## RbO (space group Fm-3m)
MACE-MPA-0 (machine-learned potential) results
energy difference ΔE with respect to the P-62m phase: 366.9 meV/atom